{"compound": "alpha-cristobalite SiO2 (101) surface carrying 4.9 × 10¹⁴ single silanols/cm²", "system": "band of the Si-O stretch of OH bonded to Si (mixed with the bend of OH bonded to Si; motion of the slab's own bonds; the lower in wavenumber of 2 such; one mode per cell) at the reacting site before the step Ga-O-H* + HfCl4 → Ga-O-HfCl3* + HCl (earlier: GaMe3 binds at O-H and loses Me as CH4, then H2O replaces the grafted group's Me with OH, releasing CH4 (twice)), lateral cell size 1.6 nm²", "method": "r2SCAN+rVV10", "remark": "not checked against measurements", "surface-normal component of the infrared intensity per cell [km/mol]": 34}